DFT results

According to r²SCAN, NaMnGe (space group P63/mmc) has a ρ_calc of 4.54 g/cm^3, a cohesion energy of 2.80 eV atom⁻¹ and an electronic DOS g(EF) of 0.184 per eV per atom.
At the r2SCAN+rVV10 level, LiFeSe2 (space group R3m) shows a formation energy per atom of -0.6 eV atom⁻¹.
According to r²SCAN, tetragonal Be2SiO4 (beryllium orthosilicate) (space group I-42d) has a total magnetic moment per atom of 0.0 μB per atom.
According to r2SCAN0, cubic LiCl (lithium chloride) (space group F-43m) has a formation energy per atom of -2.1 eV atom⁻¹. Experimentally, LiCl (Fm-3m) has a formation enthalpy of -408 kJ/mol (298 K).
According to r2SCAN+U, monoclinic Li5Co2MnO8 (space group C2/m) has a calculated smallest valence-to-conduction band separation at the same k-point of 1.10 eV.
At the GGA-PBE level, tetragonal FeCo2Si2 (space group I4/mmm) shows a largest site-resolved magnetic moment of 2.88 μ_B, a magnetization of 0.00 T, a magnitude of the spin polarisation P at the Fermi energy of 0.0 % and an energetic preference for ferromagnetism over the lowest-lying alternative ordering of -18 meV per magnetic atom.
At the r²SCAN level, monoclinic EuBe3Al2O7 (space group Cm) shows a ρ_calc of 4.85 g/cm^3, an E_hull (compound itself excluded from the hull) of 73 meV/atom and a cohesion energy of 6.20 eV atom⁻¹.
According to r2SCAN+U, triclinic Na2Mn2As2O7(AsO4) (space group P1) has a ρ_calc of 3.61 g/cm^3 and an E_hull (compound itself excluded from the hull) of 29 meV/atom.
According to r²SCAN, tetragonal Li6PdBr6Cl2 (space group I4/mmm) has a total magnetic moment per atom of 0.0 μB per atom.
At the r²SCAN level, monoclinic Lu2SbSe3I3 (space group Cm) (gap: HSE06, wavelength: 589, thickness: 500) shows a calculated Kane energy EP of the lowest direct interband transition of 0.72 eV.
According to r2SCAN+rVV10, orthorhombic K2PdBr2F2 (space group Cmmm) has a cell volume per atom of 23 Å3/atom.
At the r2SCAN+U level, orthorhombic HgVO3 (space group Pnma) shows a cell volume per atom of 11 Å3/atom.
At the HSE level, hexagonal BaAuAs (space group P6_3/mmc) shows a total magnetic moment per atom of 0.0 μB per atom.
According to HSE, Li4TiO4 (space group Cmcm) has a total magnetic moment per atom of 0.0 μB per atom.
At the r2SCAN+rVV10 level, orthorhombic Cs2ZnCl2F2 (space group Pnma) shows a ρ_calc of 3.88 g/cm^3 and a cohesion energy of 3.51 eV atom⁻¹.
At the r2SCAN+rVV10 level, K2UCl6 (space group I4/mmm) (remark: the magnetic order is undecided) shows a largest site-resolved magnetic moment of 1.89 μ_B, a magnetization of 0.00 T and an energetic preference for ferromagnetism over the lowest-lying alternative ordering of 0.0 meV per magnetic atom.
At the a study of an altermagnet's splitting in HSE06 (with r2SCAN+rVV10's k-mesh correction) level, YRuO3 (space group Pnma) shows a HSE06 mean altermagnetic band splitting of 0.022 eV.
According to HSE, monoclinic RbC2O2 (space group C2/m) has a calculated smallest valence-to-conduction band separation at the same k-point of 4.31 eV.
At the r²SCAN level, rhombohedral YbSnO3 (space group R-3) shows a cell volume per atom of 14 Å3/atom.
According to the RPA on formation and cohesion (on PBEsol's orbitals), Zr2Mo3Ir (space group P63/mmc) (remark: from hcp Zr) has an energy of formation from the elements within the RPA of -0.35 eV atom⁻¹.
According to GGA-PBE, cubic Cs2NaAlF6 has a ρ_calc of 4.25 g/cm^3, an E_hull (compound itself excluded from the hull) of 16 meV/atom and a cohesion energy of 4.42 eV atom⁻¹.
According to HSE06+D3, cubic As2O3 (diarsenic trioxide) (space group I-43d) has a total magnetic moment per atom of 0.0 μB per atom.
According to PBE force theorem, Monte Carlo, orthorhombic YCo5 (space group Imma) (transition: Curie) has a magnetic ordering temperature TC (force theorem) of 1004 K. Measurements on YCo5 (CaCu5 type, P6/mmm) find a Curie temperature of 995 K.
According to r²SCAN, orthorhombic Cr3BC (space group Cmcm) (spin-unpolarized) has a formation energy per atom of -0.1 eV atom⁻¹.
According to DD-r2SCANH, monoclinic MgP4 (magnesium tetraphosphide) (space group P2_1/c) has an excess of the smallest direct bandgap over the fundamental bandgap at the DD-r2SCANH level of 0.07 eV.
At the r²SCAN level, Sc3BC4 (space group C2/m) (no spin) shows a cell volume per atom of 10 Å3/atom.
At the GGA-PBEsol level, orthorhombic NaTcO3 (space group Pnma) shows a cell volume per atom of 11 Å3/atom.
According to r²SCAN, tetragonal LiGdF4 (gadolinium lithium fluoride) (space group I4_1/a) has a largest site-resolved magnetic moment of 6.87 μ_B, a magnetization of 0.00 T and an energetic preference for ferromagnetism over the lowest-lying alternative ordering of 0.0 meV per magnetic atom.
At the HSE level, cubic Cs2SrHgBr6 (space group Fm-3m) shows a calculated smallest valence-to-conduction band separation at the same k-point of 3.36 eV.
According to r2SCAN+rVV10, tetragonal KZnSb2 (space group P4/nmm) has a formation energy per atom of -0.3 eV atom⁻¹.
At the GGA-PBE level, LiLa4CuO8 (space group Cmmm) shows a ρ_calc of 6.73 g/cm^3, an E_hull (compound itself excluded from the hull) of 22 meV/atom and a cohesion energy of 6.10 eV atom⁻¹.
At the HSE level, monoclinic KSbO2 (space group C2/c) shows a calculated smallest valence-to-conduction band separation at the same k-point of 2.91 eV.